compound & space group & functional & remark & formation energy from the elements [eV atom⁻¹] \\
\hline
ScZrY$_{2}$P$_{2}$ & Immm, no. 71 & WC & - & -1.2 \\
SnZnAg$_{2}$S$_{2}$Te$_{2}$ & Fmm2, no. 42 & HSE & - & -0.4 \\
defect chalcopyrite Ga$_{2}$MgSe$_{4}$ & - & rev-vdW-DF2 & doubtful: it includes the strain energy of another functional's geometry & -0.8 \\
YGd$_{3}$O$_{4}$F$_{4}$ & Cm, no. 8 & GGA-PBEsol & - & -3.9 \\
WInLu$_{5}$O$_{12}$ & P1, no. 1 & GGA-PBEsol & - & -3.1 \\
PbMgSnHgTe4 & P2/m & vdW-DF3-opt1 & - & -0.4 \\
YCoP2 & I-4m2 & RPA@r2SCAN & doubtful: it includes the strain energy of another functional's geometry & -1.0 \\
SnGeSi$_{2}$O$_{8}$ & P2/m, no. 10 & SOGGA & - & -2.2 \\
ZnGa2S2Te2 & C2 & LDA & - & -0.6 \\
In$_{2}$Mg$_{6}$N & Fm$\bar{3}$m, no. 225 & MS0 & - & -0.3 \\
SnYLa$_{2}$ & P4/mmm, no. 123 & HSE & - & -0.5 \\
NbTa$_{5}$Si$_{2}$ & P$\bar{4}$m2, no. 115 & PET-MAD-S 1.6 (machine-learned potential) & - & -0.3 \\
Sc5Co4Cu & P4/mmm & r2SCAN+rVV10 & - & -0.3 \\
TlCu$_{4}$Mg & F$\bar{4}$3m, no. 216 & SG4 & - & 0.0 \\
Y$_{5}$N$_{4}$ & R$\bar{3}$m, no. 166 & r2SCAN+D3(BJ)-ATM & - & -1.8 \\
Ba$_{4}$N$_{2}$HCl & R$\bar{3}$m, no. 166 & HSE & - & -1.0 \\